Computed values

At the r2SCAN+rVV10 level, a free-standing Hf₀.₅Zr₀.₅O₂ slab (parent phase: tetragonal P42/nmc, orientation: (100), cation layers: 8) (Miller indices referred to a 3.6 × 3.6 × 5.2 Å cell, alternating Hf and Zr planes, 1 H₂O adsorbed per 37 Å² cell on each surface) (remark: not checked against measurements; it may have no barrier to the lower form; sensitive to the arrangement of H; only metastable) shows a distance between cation planes 1 and 2, counting from the side with the higher vacuum potential of 1.636 Å, a distance between cation planes 2 and 3, counting from the side with the higher vacuum potential of 1.871 Å, a distance between cation planes 3 and 4, counting from the side with the higher vacuum potential of 1.770 Å, a distance between cation planes 4 and 5, counting from the side with the higher vacuum potential of 1.833 Å, a distance between cation planes 5 and 6, counting from the side with the higher vacuum potential of 1.701 Å and a distance between cation planes 6 and 7, counting from the side with the higher vacuum potential of 2.011 Å. According to r2SCAN+rVV10, a slab model of the orthorhombic Pca21 ZrO₂ (001) surface (free-standing, 6 cation layers) (polar axis along c, under -3% biaxial strain, clean surfaces labeled by the as-cut polarization) (remark: not checked against measurements; the film left that phase as it relaxed, and what it became depends on the search) has an interlayer spacing between cation layers 1 and 2 (numbered from the positively polarized surface) of 2.671 Å, an interlayer spacing between cation layers 2 and 3 (numbered from the positively polarized surface) of 2.648 Å, an interlayer spacing between cation layers 3 and 4 (numbered from the positively polarized surface) of 2.639 Å, an interlayer spacing between cation layers 4 and 5 (numbered from the positively polarized surface) of 2.647 Å and an interlayer spacing between cation layers 5 and 6 (numbered from the positively polarized surface) of 2.671 Å. At the r2SCAN+rVV10 level, a free-standing (101) film of 5 cation layers cut from tetragonal (P42/nmc) HfO2 (indexed on a 3.6 × 3.6 × 5.2 Å cell, with 2 × (O replaced by NH) on each face per 45 Å² cell) (remark: not checked against measurements; it may have no barrier to the lower form; only metastable) shows a cation interlayer distance d_1,2, counted from the surface and averaged over the two sides of the slab of 2.893 Å and a cation interlayer distance d_2,3, counted from the surface and averaged over the two sides of the slab of 2.926 Å.